Calculated properties

At the DFT-PBEsol level, RbAlC2O6 (space group R-3, no. 148) shows an elastic constant C33 of 64.19 GPa, an elastic constant C44 of 19.24 GPa, a Poisson's ratio (Hill average) of 0.271, a longitudinal speed of sound in a polycrystal of 5.925 km/s, a transverse speed of sound in a polycrystal of 3.321 km/s and an elastic Debye temperature of 478.7 K. According to DFT-r2SCAN, MgZn4S4Se (space group R3m) has a lowest optical phonon at the zone centre (negative if imaginary) of 42.89 cm⁻¹, a mean lattice thermal conductivity at 300 K of 14.09 W/(m K), a lattice thermal conductivity across the c axis at 300 K of 15.73 W/(m K) and a mean lattice thermal conductivity at 300 K with a single isotope of each element of 14.93 W/(m K). According to DFT-HSE06, Hf3TiPb2 (space group Fmm2, no. 42) has a density of states within about 0.2 eV of the Fermi level of 0.378 states/eV per atom. At the DFT-HSE06 level, Sc4AsP2Te (space group Cmmm) shows a theoretical band gap of 0.0 eV.